Calculated properties

[r2SCAN+rVV10] Be9Te6Se2Br2 in P-4m2: magnetic moment = 0.00 μB per atom
[DFT (PBE)] CsNi2P2(001) surface in I4/mmm, alternative termination, non-spin-polarized: E_surf = 0.54 J/m2